DFT results

InSnCrCl₆ (P3) by r2SCAN+rVV10 → effective mass of electrons 1.59 m₀
CuH3NBr (P21) by OFR2 → effective mass of electrons 0.36 m₀
MgCdZnTe₃ (P6₃mc) by r2SCAN → effective mass of electrons 0.13 m₀
CO₂ phase III by PBEsol+D3 → effective mass of electrons 1.71 m₀
ordered In₀.₁₂₅Ga₀.₆₂₅Al₀.₂₅As (C2), external pressure of 4.5 GPa by r2SCAN → effective mass of electrons 0.12 m₀
C7H8N4Te (P21) by r2SCAN+D3(BJ) (remark: doubtful) → effective mass of electrons 4.59 m₀
AlN (Fm-3m), uniaxially strained by -3% along [110], zero transverse strain by PBEsol → effective mass of electrons 0.37 m₀
BaScGeF (P4/nmm) by SG4 → effective mass of electrons 2.36 m₀
C₇H₁₀Se₅ (P1) by r2SCAN+rVV10 (remark: doubtful) → effective mass of electrons 3.82 m₀
Sb₄Ta₂O₁₁ (P-1) by mBJ (remark: doubtful) → effective mass of electrons 1.09 m₀
Li₂PbGeSe₄ (I-42m) by PBEsol (remark: doubtful) → effective mass of electrons 0.32 m₀
MgCdZn₄Se₆ (P3m1), uniaxially strained by -2.25% along [1-100], zero transverse strain by r2SCAN → effective mass of electrons 0.14 m₀
YLa₂O₄Cl (P4/mmm) by HSE06 → effective mass of electrons 0.59 m₀
MgZn3O4 (Pmc21), +3% shear strain between [010] and [001] by PBEsol → effective mass of electrons 0.21 m₀
Sr₃Bi₂ (R-3c) by PBEsol → effective mass of electrons 0.10 m₀
SnMgS₂ (I-42d) by r2SCAN → effective mass of electrons 0.52 m₀